First-principles data

rev-vdW-DF2 run on the reaction Si(CH3)3* → Si(CH3)2* + CH3* on Al/Cu-terminated η2-CuAl(001) (axes b < c < a) finished: d(Si–C) at the transition state for the bond being cleaved = 2.83 angstrom, imaginary frequency of the transition state (magnitude, rigid slab) = 78 cm^-1, net adsorbate charge at the transition state from Bader analysis = -0.47 e, zero-point energy correction to the forward activation energy = -0.05 eV
rev-vdW-DF2 run on cyclo[CH(SiCl)CHCHCHCH]* -> (Cp)* + SiCl* on Si-terminated Mo5Si3(110) finished: d(Si–C) at the transition state for the bond being cleaved = 2.76 angstrom, imaginary frequency of the transition state (magnitude, rigid slab) = 136 cm^-1, net adsorbate charge at the transition state from Bader analysis = -1.11 e, zero-point energy correction to the forward activation energy = -0.05 eV